| Compound | Space group | Theory | Elastic shear modulus [GPa] | Elastic modulus (E) [GPa] | Poisson's coefficient ν | Crystallographic density D_x [g/cc] | K [GPa] | Universal anisotropy |
|---|---|---|---|---|---|---|---|---|
| Ba3SeS2 | C2/c | r2SCAN+rVV10 | 25.4 | 64.1 | 0.26 | 4.55 | 44.4 | 1.0 |
| Nb2La2N5 | C2/m | r2SCAN meta-GGA | 76.3 | 194 | 0.27 | 6.73 | 121 | 1.3 |
| C22H20N2O8 | P-1 | r2SCAN+rVV10 | 8.5 | 22.0 | 0.30 | 1.56 | 15.4 | 3.5 |
| ordered Bi2Te1.5Se1.5 | R3m | r2SCAN+rVV10 | 19.2 | 47.9 | 0.25 | 7.56 | 28.7 | 1.6 |